r²SCAN predicts that Sr3PdIn3 [C2/m, monoclinic] has an electric field gradient Vzz at Pd of -5.88 ×10²¹ V/m², an EFG asymmetry parameter η at the Pd site of 0.16, a Pd quadrupolar coupling constant CQ (absolute value) of 93.8 MHz and a highest Pd NQR frequency of 28.0 MHz.
r²SCAN predicts that Zr2Rh3Pt3 [Pmmm, orthorhombic] has an electric field gradient Vzz at Zr of 0.65 ×10²¹ V/m², an EFG asymmetry parameter η at the Zr site of 0.80, a Zr quadrupolar coupling constant CQ (absolute value) of 2.79 MHz and a highest Zr NQR frequency of 0.762 MHz.